DFT results

According to BEEF-vdW, Pd8SnSb2 (space group C2/m) has a DOS within ~0.4 eV of E<sub>F</sub> of 0.391 states/eV per atom.